We ran PBEsol+DMFT on In substituting for Cr in CrMnO4 (Cmcm) (site fraction 1/6) (remark: not the ground state) and found that its largest lasting magnetic moment of any d shell in the paramagnetic regime is 4.454 μ_B and its largest instantaneous d-shell magnetic moment is 4.521 μ_B.